Compound, Case, Functional, Remark, Minimum adsorbate–surface Si–Ni distance [Å], Shortest bond from adsorbate Si to surface Si [Å], Minimum adsorbate–surface H–Ni distance [Å], Longest intra-adsorbate Si-H bond length [Å], Si–Si bond length in the adsorbate [Å]
SiH2SiH2 adsorbed on Ni-terminated δ-Ni2Si(100) (axes b < a < c) precovered with 2.9 PF3 per nm², 1.05 nm² cell, rev-vdW-DF2, "the layer rearranges into a higher form than its reference, and a lower one may exist", 2.31, 2.86, 1.62, 1.68, 2.37